Calculated properties

Compound, Space group, Functional, Remark, Result
VNiSi (101̄0) surface, "P6̄2m, No. 189", DFT-r2SCAN, -, surface formation energy 2.76 J/m²
Na₄MgWO₆, "C2/c, No. 15", r²SCAN+rVV10, -, crystal density 4.94 g/cm3; formation energy with respect to competing phases 12 meV per atom; cohesive energy of the solid 4.98 eV per atom
Ti₂GeN (101̄1) surface, "P6₃/mmc, No. 194", DFT-r2SCAN, -, surface formation energy 1.71 J/m²
In₂RuO₅, "C2/m, No. 12", DFT-r2SCAN, -, calculated bandgap 0.63 eV
YAl3S6, P2, r²SCAN+rVV10, -, crystal density 2.73 g/cm3; formation energy with respect to competing phases 41 meV per atom; cohesive energy of the solid 4.92 eV per atom
CaCu₃Al₂Os₂O₁₂, "Pn3̄, No. 201", r²SCAN+U, -, V/N 9.7 Å³ per atom
Au₂TaSbO₆, "C2/m, No. 12", SCAN, -, ΔEf -1.47 eV per atom
BeB₂C₂, "Pm, No. 6", diffusion Monte Carlo on cohesion (with LDA's fixed nodes), -, cohesive energy E_coh from diffusion quantum Monte Carlo 6.25 eV per atom
Mo₂SiO₇, "P2, No. 3", r²SCAN+rVV10, -, V/N 11.9 Å³ per atom
Co₁₃Ni₁₀B₆, "Fm3̄m, No. 225", DFT-r2SCAN, -, highest magnetic moment on any atom 1.96 Bohr magnetons; magnetisation μ0M 0.96 T; absolute DOS spin polarization at EF 50 %; energy change from FM to the most stable non-FM ordering 41 meV per magnetic atom
Ta₉N₈, "P6̄m2, No. 187", DFT-r2SCAN, -, incompressibility 327 GPa
HfTi₃O₅, "P3, No. 143", r²SCAN+U, the magnetic order is undecided, magnetic moment 0.21 μB/atom
AlCrO₄F, "C2/m, No. 12", r²SCAN+rVV10, -, V/N 12.9 Å³ per atom
BP3N6, P1, DFT-HSE06, -, calculated smallest direct gap 5.45 eV
Y₄FeAs₄O, "R3̄m, No. 166", r²SCAN+rVV10, -, ΔEf -1.54 eV per atom
L12 Co₃Pt, -, DFT-r2SCAN, -, crystal density 12.65 g/cm3; formation energy with respect to competing phases 33 meV per atom; cohesive energy of the solid 5.05 eV per atom; DOS at the Fermi level 0.61 per eV per atom